{"compound": "W", "space_group": "Pm-3n", "system": "interstitial C, most stable site, C next to 5 W", "method": "r2SCAN meta-GGA", "shortest carbon-tungsten distance [Å]": 1.96, "distance between the C atom and the closest W site of the perfect lattice [Å]": 1.61}